First-principles data

Within r2SCAN+rVV10, with HSE06's ε∞, FeBaF₄ (Cmc2₁, no. 36) is found to have a static dielectric constant of 9.9.